DFT results

| Compound | Symmetry | Method | Result | measured |
|---|---|---|---|---|
| YCo4Cu | No. 164 | r²SCAN | magnetization M 1.02 μB per atom | - |
| Li2MnO3 | No. 71 | r²SCAN | density ρ 4.06 g/cm3; energy relative to competing phases 66 meV per atom; cohesive energy per atom 4.67 eV per atom | Li2MnO3 (monoclinic C/2m, C2/m): density = 3.868 g/cm³ (powder, pycnometry) |